Calculated properties

| Crystal | System | Method | Remark | Oxygen-17 quadrupolar coupling C_Q [MHz] |
|---|---|---|---|---|
| low-density amorphous structure of InGaZnO4 at 5.24 grams per cubic centimetre | O atom (bonded to 2 In and 1 Zn; 3.93 Å from the defect) at an O vacancy holding one H (charge +1; as H on metal; the missing O was bonded to 1 In, 2 Ga and 1 Zn; nearest metals Ga at 2.0 Å, Ga at 2.0 Å, Zn at 2.1 Å, In at 2.4 Å and Zn at 3.7 Å) | LAK on r2SCAN geometries | such values missed their lab check; a learned potential made the glass; the structure isn't a minimum in HSE06 | 5.05 |